Computed values

* dried amorphous SiO₂ with 1.4 × 10¹⁴ free OH/cm² and strained, exposed surface Si, reaction SiCl4 → SiCl3* + Cl*, lateral cell area: 1.45 nm²: ωB97M-V//r2SCAN+rVV10 (remark: r2SCAN+rVV10 missed its lab check on barriers; one patch of a glass that a learned potential made; the slab has a lower form) energy barrier with respect to the adsorbed state 1.00 eV, apparent barrier (transition state vs. separated reactants) 0.38 eV